Simulation summary

We ran r²SCAN on Ni adatom on MnP-type NiSi(010), one per surface cell (surface area per cell: 114 Å²) and found that its mean Ni-Ni bond length between added atoms and the substrate is 2.56 Å and its mean Si-Ni bond length between added atoms and the substrate is 2.29 Å.